DFT results

[HISS] InAl2C (space group R-3m): calculated bandgap = 0.00 eV